First-principles data

Formula	Symmetry	Case	Method	Remark	Result
tetragonal ZrNi6Al	P4/mmm	+3% biaxial strain parallel to (110), zero out-of-plane strain	EAM (force field)	-	lowest optical phonon at the zone centre (negative if imaginary) 91.97 cm⁻¹
hexagonal HfCuSn	P63mc	-	PBEsol	-	volume 17.9 Å³/atom
rutile SnO2	P42/mnm	-2% uniaxial strain along [001]	MACE-MPA-0 (machine-learned potential)	-	lowest optical phonon at the zone centre (negative if imaginary) 109.6 cm⁻¹
orthorhombic ordered Sn0.6Si0.4	Imm2	-	HSE06	-	formation energy 0.15 eV/atom
BaIrRhO6	P312	-0.5% uniaxial strain along [0001]	LAK	-	density of states within about 0.2 eV of the Fermi level 0.374 states/eV per atom
hexagonal LaAgAs	P-6m2	-	r2SCAN	-	density of states within about 0.2 eV of the Fermi level 0.740 states/eV per atom; mean Fermi velocity 3.270 10⁵ m/s; Drude plasma energy (mean over directions) 3.226 eV; Drude plasma energy (in the basal plane) 3.273 eV; Drude plasma energy (along c) 3.129 eV; resistivity times mean free path, ρλ (mean over directions) 17.45 10⁻¹⁶ Ω m²
tetragonal CdHgZn2Te4	P-42m	-	HSE06	-	mean electron effective mass 0.09 m_e
Cu2ZnHfS4	I-42m	+1.6% biaxial strain in the (001) plane	r2SCAN	-	strain normal to the (001) plane -2.237 %
cubic TaMn4Ru	F-43m	(111)-plane biaxial strain: -1%	BEEF-vdW	-	calculated band gap 0.00 eV
orthorhombic Ca2SeF2	Fmmm	-	HSE06	-	calculated band gap 3.64 eV
hexagonal Hf2TiN	P63/mmc	-	r2SCAN	without LO-TO splitting	highest zone-center phonon frequency 488 cm-1
cubic Fe2CoSn	F-43m	-	HSE06	-	net magnetic moment 1.89 μB/atom
tetragonal WRu5Al4	P4/mmm	-	PBEsol	-	density of states within about 0.2 eV of the Fermi level 0.695 states/eV per atom; shear modulus (Hill average) 112.4 GPa; Young's modulus (Hill average) 290.9 GPa; elastic constant C11 342.3 GPa; elastic constant C12 169.3 GPa; elastic constant C13 186.8 GPa
orthorhombic W2IrRu	Cmmm	-	r2SCAN	-	volume 14.8 Å³/atom
tetragonal MnGaSn	I4mm	+1.5% biaxial strain parallel to (001), zero out-of-plane strain	HISS	-	density of states within about 0.4 eV of the Fermi level 0.369 states/eV per atom; largest spin moment on one atom 4.623 μB
tetragonal ordered BaI0.5Br1.5	P-4m2	-	DD-PBE0	-	calculated smallest direct gap 6.380 eV